DFT results

r2SCAN ΔSCF predicts that substitutional B paired with substitutional Pt in diamond cubic silicon [Fd-3m] (charge +1, atom: Si with 1 Pt at 2.38 Å and 3 Si at 2.38 to 2.39 Å, 2.4 Å from the defect) (remark: such values missed their lab check; one k-point can split like atoms by about 0.3 eV; the frozen core may make Si's shifts 10 to 20% too large) has an initial-state part of the Si 2p shift (relative to the perfect crystal) of 0.77 eV.